Computed values

[r²SCAN] Sc4N2S3 (C2/m, monoclinic), neutral vacant nitrogen site (Vac_{N}): total magnetic moment change ΔM upon vacancy formation = 0.00 μ_B
[r²SCAN] black dioptase (CuSiO3) (R-3), neutral O vacancy: total magnetic moment change ΔM upon vacancy formation = 0.00 μ_B
[r²SCAN] MgTi3N4 (Cmmm, orthorhombic), neutral vacant nitrogen site (Vac_{N}): total magnetic moment change ΔM upon vacancy formation = 0.00 μ_B
[r²SCAN] Lu3Zr4N8 (C2/m), neutral N vacancy: total magnetic moment change ΔM upon vacancy formation = 1 μ_B
[r²SCAN+U] CaNiSi2O6 (C2/c, monoclinic), neutral vacant nickel site (Vac_{Ni}): total magnetic moment change ΔM upon vacancy formation = 4 μ_B
[r²SCAN] Hf3ZrN4 (Pm-3m), neutral N vacancy: total magnetic moment change ΔM upon vacancy formation = 0.00 μ_B
[r²SCAN+rVV10] BiGaO3 (Pcca), neutral O vacancy: total magnetic moment change ΔM upon vacancy formation = 0.00 μ_B
[r²SCAN+U] Mg2Ni2Ta2O9 (P-3c1, trigonal), neutral vacant nickel site (Vac_{Ni}): total magnetic moment change ΔM upon vacancy formation = 0.00 μ_B
[r²SCAN] Ta5Si3N (P6_3/mcm, hexagonal), neutral vacant nitrogen site (Vac_{N}): total magnetic moment change ΔM upon vacancy formation = 0.00 μ_B
[HSE] CsDyCdSe3 (Cmcm, orthorhombic), neutral vacant selenium site (Vac_{Se}) (remark: 4f moments left out): total magnetic moment change ΔM upon vacancy formation = 0.00 μ_B
[r²SCAN+U] Lu2MnZrO6 (P2_1/c, monoclinic), neutral vacant oxygen site (Vac_{O}): total magnetic moment change ΔM upon vacancy formation = 0.00 μ_B
[r²SCAN] Zn2GaPN4 (I-4, tetragonal), neutral vacant nitrogen site (Vac_{N}): total magnetic moment change ΔM upon vacancy formation = 1 μ_B
[r²SCAN+rVV10] Tl2Ag2GeTe4 (Fmm2, orthorhombic), neutral vacant silver site (Vac_{Ag}): total magnetic moment change ΔM upon vacancy formation = 0.00 μ_B
[r²SCAN] Hf2Zr3N4 (C2/m, monoclinic), neutral vacant nitrogen site (Vac_{N}): total magnetic moment change ΔM upon vacancy formation = 0.00 μ_B
[r²SCAN+rVV10] Rb4HfSe4 (P4_2/nmc, tetragonal), neutral vacant selenium site (Vac_{Se}): total magnetic moment change ΔM upon vacancy formation = 0.00 μ_B
[r²SCAN] CaPdO2 (C2/m, monoclinic), neutral vacant oxygen site (Vac_{O}): total magnetic moment change ΔM upon vacancy formation = 0.00 μ_B
[r²SCAN+rVV10] Mg3CdTe4 (P-4m2, tetragonal), neutral vacant cadmium site (Vac_{Cd}): total magnetic moment change ΔM upon vacancy formation = 0.00 μ_B
[r²SCAN] Mg2Cd2Te3Se (P-4m2, tetragonal), neutral vacant tellurium site (Vac_{Te}): total magnetic moment change ΔM upon vacancy formation = 0.00 μ_B
[r²SCAN+rVV10] Tl4PbTe3 (I4/mcm), neutral Tl vacancy: total magnetic moment change ΔM upon vacancy formation = 0.00 μ_B
[r²SCAN+rVV10] CsKGeS3 (C2/m, monoclinic), neutral vacant sulfur site (Vac_{S}): total magnetic moment change ΔM upon vacancy formation = 0.00 μ_B
[r²SCAN+rVV10] 1T-PtS2, neutral vacant sulfur site (Vac_{S}): total magnetic moment change ΔM upon vacancy formation = 0.00 μ_B
[r²SCAN] Na2Pt3Sb (R-3m, rhombohedral), neutral vacant platinum site (Vac_{Pt}): total magnetic moment change ΔM upon vacancy formation = 0.00 μ_B
[r²SCAN] Nb4InAlC2 (P-6m2, hexagonal), neutral vacant carbon site (Vac_{C}): total magnetic moment change ΔM upon vacancy formation = 0.00 μ_B
[r²SCAN] BiAuO2 (P2_1/m, monoclinic), neutral vacant oxygen site (Vac_{O}): total magnetic moment change ΔM upon vacancy formation = 0.00 μ_B